Computed values

Within HSE06 on r2SCAN+rVV10 geometries, a slab model of the orthorhombic Pca21 Hf0.5Zr0.5O2 (001) surface (free-standing, 4 cation layers) (polar c axis, layer-by-layer Hf/Zr ordering, OH⁻ and H⁺ adsorbed on the positive and negative faces respectively, each at 1 per 26 Å²) (remark: this method missed its lab check; sensitive to the arrangement of H; the k-mesh can miss a band edge) is found to have a bulk-referenced IP on the positive side of the polarization of 7.67 eV and an ionisation energy from the bulk band edge (polarisation's negative face) of 7.61 eV. Within one-shot HSE06 on r2SCAN+rVV10 orbitals and geometries, a free-standing (111) film of 5 cation layers cut from monoclinic (P21/c) HfO2 (with 2 × (O replaced by 2 F) on each face per 49 Å² cell) (remark: not checked against measurements; the k-mesh can miss a band edge) is found to have a two-surface average ionization energy (IE) of 9.31 eV, a mean of the top- and bottom-surface EAs of 3.36 eV and a computed VBM–CBM gap (counting any surface states) of 5.95 eV. Within HSE06 on r2SCAN+rVV10 geometries, an isolated slab with 4 metal-atom layers built from bulk Fm-3m ZrO2 in the (100) orientation (before adsorption) (remark: not checked against measurements; the film left that phase as it relaxed, and what it became depends on the search; the k-mesh can miss a band edge) is found to have a two-surface average ionization energy (IE) of 8.34 eV, a mean of the top- and bottom-surface EAs of 3.29 eV and a computed VBM–CBM gap (counting any surface states) of 5.05 eV.